Computed values

When the reaction O-H* + Hf(NMe2)4 → O-Hf(NMe2)3* + HNMe2 (Hf(NMe2)4 = tetrakis(dimethylamido)hafnium) at a full inhibitor layer of 1,3-dimethylimidazol-2-ylidene (bound by IMe + H* → C5H9N2*; 0.7 per nm²) on amorphous SiO2 with 4.1×10¹⁴ OH/cm² (1.45 nm² cell) is calculated with optB88-vdW//r²SCAN+rVV10 (remark: not checked against measurements; one patch of a glass that a learned potential made; the slab has a lower form), the reaction energy to the adsorbed products, relative to the separated reactants is -2.35 eV and the reaction energy from the separated reactants to the separated products is -2.10 eV.
We ran RPBE//rev-vdW-DF2 on the surface reaction HCOOH(ads) → COOH(ads) + H(ads) on Ru(0001) precovered with 1.3 ethylcyclopentadienyl groups per nm² (1.59 nm² cell) (remark: any barrier to entering the layer is left out) and found that its TS energy vs. gas-phase reactant is 0.49 eV.
When the reaction HfCp(NMe2)3 → Hf(C5H5)(NMe2)2* + NMe2* (HfCp(NMe2)3 = (cyclopentadienyl)tris(dimethylamido)hafnium) at a full inhibitor layer of iodoethane (bound by EtI → C2H4* + I* + ½ H2; 2.7 per nm²) on bare tungsten(110) (1.48 nm² cell) is calculated with r²SCAN+rVV10 (remark: the inhibitors move aside, over an unknown barrier), the Hf–N distance between the reacting atoms in the transition state is 2.84 Å and the N–W distance between the reacting atoms in the transition state is 2.31 Å.
We ran one-shot HSE06 on r²SCAN+rVV10 orbitals and geometries on a substrate-free HfO2 film 8 cation layers thick, cut parallel to the (110) plane of the cubic Fm-3m crystal (with 2 H2O taken up on each face per 36 Å² cell) (remark: not checked against measurements) and found that its bulk energy difference ΔE, parent phase minus monoclinic (P21/c) phase is 238.1 meV per cation.
We ran rev-vdW-DF2 on scission of a ring bond in cyclo[C(O)CCHCHCH]*, yielding CHCHCHCCO*, on Cu(111) (remark: this method missed its lab check) and found that its E_a from the adsorbed reactant is 1.38 eV.
When the reaction O-H* + Hf(MeCp)2Me(OMe) → O-Hf(MeCp)2(OMe)* + CH4 (Hf(MeCp)2Me(OMe) = methoxo(methyl)bis(methylcyclopentadienyl)hafnium) on β-Si3N4(0001) with 6.0 OH and 6.0 NH per nm² (1.50 nm² cell) is calculated with r²SCAN+rVV10 (remark: the slab has a lower form), the H–C separation at the saddle point for the bond that forms is 1.34 Å, the Hf–O separation at the saddle point for the bond that forms is 3.33 Å, the d_TS(O–H) of the bond cleaved in the reaction is 1.29 Å, the d_TS(Hf–C) of the bond cleaved in the reaction is 2.41 Å, the lower bound on ν_imag of the transition state is 1049 cm^-1 and the ΔE_ZPE of the transition state with respect to the isolated reactants is -0.08 eV.
We ran rev-vdW-DF2 on CH2C(O)CHC(CH2)O* → CH2C(O)CHC(CH)O* + H* on Co(0001) and found that its C-H bond length in the transition state (breaking bond) is 1.76 Å, its ν‡ (magnitude of the imaginary frequency, fixed slab) is 805 cm^-1, its net Bader charge of the adsorbate at the transition state is -1.68 e and its zero-point energy contribution to the forward activation barrier is -0.16 eV.
We ran a collision-limit estimate on PBE0-D3(BJ) on the gas-phase reaction SiF3(NMe2) → SiF3 + NMe2 (remark: not checked against measurements) and found that its upper bound on log10(k∞/s⁻¹) at 200 °C is -26.9, its upper bound on log10(k∞/s⁻¹) at 300 °C is -18.9 and its upper bound on log10(k∞/s⁻¹) at 400 °C is -13.2.
When an O atom (bonded to 3 In and 1 Zn; 3.27 Å from the defect) at interstitial H (charge +1; as a hydroxyl; nearest metals In at 2.6 Å, In at 2.7 Å, In at 2.7 Å, Zn at 2.7 Å and Zn at 3.6 Å) in low-density amorphous InGaZnO4 (5.24 g/cm³) is calculated with r²SCAN (remark: such values missed their lab check; a learned potential made the glass), the ¹⁷O quadrupolar coupling constant C_Q is -2.12 MHz and the asymmetry parameter η of the electric field gradient tensor is 0.52.
When the Au_Zn defect in wurtzite zinc(II) oxide in P6_3mc (charge -1, Au relaxed off the site, no free-carrier scattering, 1e20 defects/cm³, averaged over directions) is calculated with r²SCAN + T-matrix and Boltzmann transport (remark: this method missed its lab check on dopants that give free carriers; the defect's scattering is probably a little low), the κ_lat(200 K) is 31.7 W m-1 K-1, the κ_lat(400 K) is 18.4 W m-1 K-1 and the κ_lat(600 K) is 12.9 W m-1 K-1.
When the reaction Hf(MeCp)2Me(OMe) → Hf(MeCp)2(OMe)* + Me* (opening one of the surface's Si-Si bonds; Hf(MeCp)2Me(OMe) = methoxo(methyl)bis(methylcyclopentadienyl)hafnium) on Si(100)-(2×1):H with one H per dimer atom (1.18 nm² cell, gas at 10 Pa) is calculated with transition-state theory on rev-vdW-DF2//r²SCAN+rVV10 (remark: this method missed its lab check on sticking probabilities; from a constrained structure, not a true saddle; with estimated vibrations), the log10(k/s⁻¹) from the adsorbed state at 250 °C is 0.2.
When Mo solute atom at an Ti lattice site near the I2 SF on (0001) of Ti (titanium) in P6_3/mmc is calculated with r²SCAN (remark: not checked against measurements; a lower structure may be missing), the segregation energy at the site closest to the fault plane (negative = bound) is -0.254 eV.
We ran LAK ΔSCF on r²SCAN geometries on an O atom (neighbours Ga at 1.88 Å (which has 5 O), Zn at 2.00 Å (4 O), In at 2.11 Å (5 O); 2.81 Å from the defect) at interstitial H (charge -1; as H on metal; nearest metals Zn at 1.7 Å, In at 1.9 Å, Zn at 2.8 Å, Zn at 2.9 Å and Zn at 3.2 Å) in amorphous In-Ga-Zn oxide (In:Ga:Zn = 1:3:6) (remark: not checked against measurements; a learned potential made the glass; usually not the lowest form at this charge; without the cell's charged background, about 0.2 eV higher per unit of positive charge) and found that its O 1s XPS binding energy shift vs. the mean over O atoms in the defect-free film is -0.70 eV.
When the Σ83(119)[1-10] symmetric tilt grain boundary in fcc iridium is calculated with GGA-PBEsol (remark: not checked against measurements), the work of separation (W_sep) is 4.89 J m⁻².
We ran harmonic transition-state theory on optB88-vdW//rev-vdW-DF2 on dissociation of adsorbed C2H2 into 2 adsorbed CH on the Ni/Si-terminated NiSi(111) surface (remark: the same calculation in rev-vdW-DF2 missed its lab check on barriers) and found that its log10(k_f/s⁻¹) at 200 °C is -4.5, its log10(k_f/s⁻¹) at 300 °C is -1.4, its log10(k_f/s⁻¹) at 400 °C is 0.8, its log10 of the backward rate constant in site⁻¹ s⁻¹ at 300 °C and unit coverages is -0.5 and its common logarithm of the reaction probability per molecule striking the surface from the gas at 300 °C is 0.0.
When an isolated pair of neutral Ne and Si atoms (lowest electronic state found) is calculated with scalar-relativistic r²SCAN, the E(HOMO) at a distance of 0.8 Å is -4.03 eV, the E(HOMO) at a distance of 0.9 Å is -3.92 eV, the E(HOMO) at a distance of 1 Å is -3.91 eV, the E(HOMO) at a distance of 1.1 Å is -3.94 eV, the E(HOMO) at a distance of 1.2 Å is -4.01 eV and the E(HOMO) at a distance of 1.3 Å is -4.09 eV.
We ran PBEsol on HSE06 geometries on the C_i defect in zinc-blende Si0.5Ge0.5 (an ordered alloy, charge +1, spin 1/2, about C2v symmetry, nucleus: Si with 4 Ge at 2.38 to 2.40 Å, 6.94 Å from the atom with the most spin, mean of 4 alike) (remark: sensitive to the k-mesh; the isotropic part lacks core polarization) and found that its isotropic hyperfine constant a(²⁹Si) is -2.53 MHz and its anisotropic HF interaction constant b for ²⁹Si (defined by A∥ = a + 2b) is 0.06 MHz.
When the gas-phase dissociative ionization e⁻ + Ni(CO)(CNMe) → Ni(CNMe) + CO⁺ + 2 e⁻ (CNMe: methyl isocyanide) is calculated with PBE0-D3(BJ)//ωB97X-D3(BJ) (remark: not checked against measurements), the thermochemical threshold at 0 K is 16.16 eV.
When fcc rhodium(111) electrodes sandwiching roughly 10 Å of melt-quenched Ta3SiN2 (the lowest in energy of 3 small samples, listed from the bottom up, close-packed rows parallel, the two leads aligned) is calculated with LAK + Landauer transport (remark: the same calculation in r2SCAN missed its lab check on sharp joins of pure metals; a learned potential made the glass), the area-normalized resistance is 3.38 fΩ m², the R̄ is 88.4 % and the Landauer conductance per unit area is 0.2611 ×10¹⁵ S/m².
When N on O's site in amorphous In-Ga-Zn oxide (In:Ga:Zn = 2:1:1) (at an O site originally bonded to In at 2.10 Å, In at 2.17 Å, In at 2.19 Å, In at 2.38 Å, Fermi level at the conduction band minimum, against ½N2 and ½O2) is calculated with HSE06 (relaxed in HSE06) (remark: a learned potential made the glass; not checked against measurements, and a related check on crystals missed; one site in one model; includes a lasting rearrangement of the glass), the charged-state formation energy (q = +1) is 5.69 eV.
When wurtzite-structure AlN containing 25 at.% calcium and 25 at.% zirconium relative to total cations (stress-free, one quasi-random Al24Ca12Zr12N48 cell, single domain) is calculated with GGA-PBEsol (remark: not checked against measurements), the stress-form piezoelectric constant (e33) is 3.01 C/m², the stress-form piezoelectric constant (e31) is -0.53 C/m², the stress-form piezoelectric constant (e15) is -0.30 C/m² and the clamped-film piezoelectric coefficient e31,f is -3.00 C/m².
When the reaction Mo(CH2CHCH2)4* → Mo(CH2CHCH2)3* + CH2CHCH2* on Mo(110) is calculated with harmonic transition-state theory on rev-vdW-DF2 (remark: this method missed its lab check on barriers), the log10(k_f/s⁻¹) at 200 °C is 5.3, the log10(k_f/s⁻¹) at 300 °C is 6.6, the log10(k_f/s⁻¹) at 400 °C is 7.6, the log10 of the backward rate constant in site⁻¹ s⁻¹ at 300 °C and unit coverages is -32.1 and the common logarithm of the reaction probability per molecule striking the surface from the gas at 300 °C is 0.0.
When vacancy-compensated La-doped Pca2₁ Hf0.5Zr0.5O2, La on 6.25% of cation sites and vacancies on 1.56% of O sites ((111) film at -1% biaxial strain, one quasi-random Hf15Zr15La2O63 cell) is calculated with r²SCAN+rVV10, the effective coordination number of lanthanum is 6.6, the mean bond length around La is 2.386 Å, the effective coordination number of hafnium is 6.7, the mean bond length around Hf is 2.126 Å, the effective coordination number of zirconium is 6.6 and the mean bond length around Zr is 2.135 Å.
When the Mg_Ga defect in CuAu-ordered Ga0.5Al0.5As in P-4m2 (an ordered alloy) is calculated with DD-RSH-CAM (remark: this method missed its lab check), the most positive thermodynamically stable charge state is 0.00 e and the lowest stable net charge is -1 e.